DFT results

- Mn2VO3(PO4) (space group Cm): r2SCAN+U fit to orders, Monte Carlo Curie temperature by the fit to orders 48 K
- Zr5Pb3Se (space group P63/mcm): r²SCAN net magnetic moment 0.00 μB/atom
- Co₂Cs₂O₅ (space group C2/c, No. 15): r2SCAN+U formation energy -1.20 eV/atom
- SnCrCuSe₄ (space group Imma, No. 74): r2SCAN+rVV10 calculated band gap 0.05 eV; vs measured: SnCrCuSe4 (cubic, Fd-3m): band gap = 0.5 eV
- C15 NbCo2 (space group Fd-3m): GGA-PBE formation energy -0.16 eV/atom; vs measured: formation enthalpy = -13.7 kcal/mol (298 K)
- AgTeI (space group P4₁22, No. 91): r2SCAN+rVV10 formation energy -0.15 eV/atom
- PuCsCl₆ (space group Pmmn, No. 59): r²SCAN (remark: the magnetic order is undecided) net magnetic moment 0.00 μB/atom
- La2Pt3Pb2Bi2 (space group P-4m2): r2SCAN+rVV10 formation energy -0.80 eV/atom
- KLa2NiO5 (space group P21/c): r2SCAN+U volume 14.9 Å³/atom
- KLiHgCl4 (space group Ama2): HSE calculated band gap 4.28 eV
- Rb3YP2 (space group Ibam): r²SCAN formation energy -0.80 eV/atom
- WVNaCl₆ (space group P312, No. 149): r2SCAN+U+rVV10 largest atomic moment 2.41 μB, magnetisation 0.00 T
- LiThFeH5 (space group Imm2): HSE06 with spin-orbit coupling calculated band gap 0.91 eV
- Nb₇O₁₄I₈ (space group C2/m, No. 12), nonmagnetic calculation: r2SCAN+rVV10 density 4.53 g/cm³, cohesive energy 5.54 eV/atom
- quadruple perovskite Fe₄Cu₃YO₁₂ (space group Im3̄, No. 204): r2SCAN+U formation energy -1.61 eV/atom
- BiHgO2I (space group Pnma): r2SCAN+rVV10 density 7.69 g/cm³, cohesive energy 2.89 eV/atom
- AuMn₂Cs₃O₄ (space group Pmna, No. 53): r²SCAN net magnetic moment 0.00 μB/atom
- Ir₃Lu₂B₆ (space group Cmmm, No. 65): r²SCAN volume 11.6 Å³/atom
- NaAcO2 (space group I41/amd): r²SCAN electronic permittivity by r2SCAN 3.49
- KInBr2 (space group Pnma): DD-RSH-CAM with spin-orbit coupling calculated band gap 3.83 eV
- Tl5Fe3O7 (space group P1): r²SCAN lead of parallel spins over the best other order -201 meV per magnetic atom
- Ag2PtCl6 (space group Fm-3m): HSE calculated band gap 2.69 eV
- Tl₃Sb₂Te₄I (space group R3̄m, No. 166): r2SCAN+rVV10 density 7.15 g/cm³, energy above competing phases 13 meV/atom, cohesive energy 2.74 eV/atom
- HgNiF5 (space group C2/c): r2SCAN+U formation energy -1.75 eV/atom